Calculated properties

Compound; System; Method; Remark; Result
amorphous Al2O3 with 7.2 OH per nm²; N atom (bonded to 3 C, and to Al of the surface) of intact adsorbed NMe3, coverage 0.90 per nm²; r2SCAN+rVV10; "one small patch, and a learned potential made the glass; the surface is metastable, as it has a lower form"; "N-C bond length (min) 1.48 Å; maximum bond distance r_max(N–C) 1.49 Å; nitrogen–aluminum bond distance to the surface 2.10 Å; height h above the top non-H atom of the adsorbate-free slab 0.2 Å"
pristine (-111) facet of m-HfO2; "N atom (in C3H8N; bonded to 2 C, and to Hf of the surface) of the adsorbed product of the step Hf(NEtMe)4 → Hf(NEtMe)3* + NEtMe*, adsorbed at an areal density of 0.76/nm²"; r2SCAN+rVV10; the product may have lower forms; "N-C bond length (min) 1.45 Å; maximum bond distance r_max(N–C) 1.46 Å; nitrogen–hafnium bond distance to the surface 2.07 Å; height h above the top non-H atom of the adsorbate-free slab 1.3 Å"
OH-terminated amorphous SiO2 (4.1 OH nm⁻²); "N atom (in C4H12N2Zr; bonded to 2 C and Zr; one of 2 alike) of the adsorbed product of the step O-H* + O-Zr(NMe2)3* → (O)2Zr(NMe2)2* + HNMe2 (earlier: Zr(NMe2)4 binds at O-H and loses NMe2 as HNMe2), adsorbed at an areal density of 0.69/nm²"; r2SCAN+rVV10; "one small patch, and a learned potential made the glass; the surface is metastable, as it has a lower form; the product may have lower forms"; "N-C bond length (min) 1.44 Å; maximum bond distance r_max(N–C) 1.45 Å; d(N–Zr) 2.01 Å; height h above the top non-H atom of the adsorbate-free slab 2.0 Å"
bare RuAl(110) surface; "N atom (in C6H18N3Si; bonded to 2 C and Si, and to Ru of the surface) of reacted SiH(NMe2)3 (split into C6H18N3Si (on Ru) and H (on Ru)), adsorbed at an areal density of 1.00/nm²"; r2SCAN+rVV10; other products may be lower; "N-C bond length (min) 1.47 Å; maximum bond distance r_max(N–C) 1.48 Å; d(N–Si) 1.86 Å; nitrogen–ruthenium bond distance to the surface 2.25 Å; height h above the top non-H atom of the adsorbate-free slab 2.4 Å"
bare Ru(0001); N atom (bonded to 2 C and Si) of intact adsorbed SiH3(NiPr2), coverage 0.99 per nm²; r2SCAN+rVV10; at best metastable, as a reacted form is lower; "N-C bond length (min) 1.44 Å; maximum bond distance r_max(N–C) 1.48 Å; d(N–Si) 1.74 Å; height h above the top non-H atom of the adsorbate-free slab 3.8 Å"
pristine Mo(110); "N atom (in C5H15N2Si; bonded to 2 C and Si, and to Mo of the surface) of reacted SiMe2(NMe2)2 (split into C5H15N2Si (on Mo) and CH3 (on Mo)), adsorbed at an areal density of 0.89/nm²"; r2SCAN+rVV10; other products may be lower; "N-C bond length (min) 1.46 Å; maximum bond distance r_max(N–C) 1.47 Å; d(N–Si) 1.86 Å; nitrogen–molybdenum bond distance to the surface 2.29 Å; height h above the top non-H atom of the adsorbate-free slab 2.3 Å"